First-principles data

With B3LYP-D4/C-PCM with 12 explicit outer waters, we obtain for [HfF2(OH)4]²⁻ in aqueous solution (octahedrally coordinated, singlet spin state) a mean bond length from Hf to F of 2.083 Å, a mean bond length from Hf to hydroxide of 2.100 Å, a number of hydrogen bonds donated to the outer waters of 4 and a number of hydrogen bonds accepted from the outer waters of 10.